crystal & space group & system & theory & result \\
\hline
C6 Ge1 Si3 & Cm, monoclinic & - & r2SCAN+D3(BJ) & N(E) within ~0.2 eV of EF 0.082 states/eV per atom \\
CuIn2 & Amm2 & at 1 GPa & GGA-PBE & N(E) within ~0.2 eV of EF 0.392 states/eV per atom \\
Nb1 Ni1 Si1 & F-43m, cubic & - & LAK & N(E) within ~0.2 eV of EF 0.857 states/eV per atom; mean magnitude of the group velocity on the Fermi surface 3.243 10⁵ m/s \\
Ga1 Pt2 Sb1 & Pmn21, orthorhombic & - & DFT-LDA & N(E) within ~0.2 eV of EF 0.258 states/eV per atom \\